Computed values

compound; case; method; remark; result
Mn substituting for Si at the coincidence interface of C54 TiSi2(001) with Ta-terminated WC-type TaN(0001); substituting on the most compressed Si site, one solute atom per 1.38 nm², matched at 7:19 surface cells, rotated by 4.2°, TaN strained by -1.2% and -1.8%, with a the shortest axis and c the longest; DFT (r2SCAN); "not checked against measurements; an idealized interface, with no sites tried inside the TaN; may depend strongly on the coverage; the host has moments that may be an artifact"; ΔE_seg from a substitutional site in bulk TiSi2 (negative = attractive) -0.13 eV
V_As near the In0.5Ga0.5P/GaAs(001) interface, with the In0.5Ga0.5P pseudomorphic; interface 1, 4.9 Å into GaAs, 4×Ga coordination; TASK; "one site in one model; a metastable level in HSE06; the same calculation in HSE06 missed its lab check"; "thermodynamic charge-state transition energy (+1/0) from the valence band top of GaAs 0.66 eV; thermodynamic charge-state transition energy (0/-1) from the valence band top of GaAs 0.61 eV"
CoF2(110); reaction Co* + 2 F* + Sn(acac)2(g) → Co vacancy + CoF(acac)(g) + SnF(acac)(g) at a top Co atom (originally bonded to 5 F), 1.25 nm² cell; r2SCAN+rVV10; this method missed its lab check on which materials etch; net reaction energy per atom removed 3.38 eV
SiGe (F-43m) at 6.25% Mg occupancy of the Si site (1.5×10²¹ Mg atoms per cm³); periodically doped ordered alloy, neutral impurities, r2SCAN cell parameters from before doping, excluding SOC; HSE06 on r2SCAN geometries; "not checked against measurements; unreliable, as the coarse k-mesh may polarize the carriers falsely; its carriers are neither clearly free nor bound"; "total magnetization per dopant atom 2 μB; local magnetization on Mg 0.06 μB; magnetic moment on the atoms neighboring Mg 0.57 μB"